Calculated properties

Task: estimate the r²SCAN result for Ta3Nb5Mo4 (I4/mmm, #139).
Answer: ρ_calc 11.25 g/cm^3, mean nearest-neighbor separation 2.788 Å, a-axis length 4.573 Å, cell length c 19.64 Å, average bond length from Ta to its 8 closest atoms 2.846 Å and average bond length from Nb to its 8 closest atoms 2.814 Å

Q: What does r²SCAN give for Ta3Cu2 (I4/mmm, #139)?
A: The ρ_calc is 14.30 g/cm^3, the mean nearest-neighbor separation is 2.676 Å, the a-axis length is 3.260 Å, the cell length c is 14.64 Å and the average of the 14 shortest interatomic distances from the Ta site is 2.944 Å.

Task: estimate the PBEsol result for double perovskite Ba2ErBiO6.
Answer: ρ_calc 7.954 g/cm^3, mean nearest-neighbor separation 2.294 Å, a-axis length 8.544 Å and average of the 6 shortest interatomic distances from the Bi site 2.104 Å

Task: estimate the r²SCAN result for Ta2VIr3Rh3Zn3 (Imm2, #44).
Answer: ρ_calc 14.50 g/cm^3, mean nearest-neighbor separation 2.635 Å, a-axis length 4.073 Å, unit-cell parameter b 12.20 Å, cell length c 6.892 Å and average bond length from Ta to its 12 closest atoms 2.751 Å

Task: estimate the r²SCAN result for Hf2Nb3N4 (P-3m1, #164).
Answer: ρ_calc 10.52 g/cm^3, mean nearest-neighbor separation 2.216 Å, a-axis length 3.133 Å, cell length c 12.84 Å and average first-shell bond length around the Nb site 2.239 Å

Q: What does PBEsol give for Sc4O2SbTe (P-6m2, #187)?
A: The ρ_calc is 5.827 g/cm^3, the mean nearest-neighbor separation is 2.426 Å, the a-axis length is 3.422 Å, the cell length c is 12.96 Å and the average of the 6 shortest interatomic distances from the O site is 2.272 Å.

Task: estimate the r²SCAN result for K2TeO3 (potassium tellurite) (P321, #150).
Answer: ρ_calc 3.470 g/cm^3, mean nearest-neighbor separation 2.162 Å, a-axis length 6.273 Å, cell length c 7.128 Å and average of the 6 shortest interatomic distances from the K site 2.832 Å

Task: estimate the r²SCAN result for TiCd2 (P4/nmm).
Answer: ρ_calc 7.734 g/cm^3, mean nearest-neighbor separation 2.908 Å, a-axis length 2.941 Å, cell length c 13.54 Å and average of the 12 shortest interatomic distances from the Cd site 3.064 Å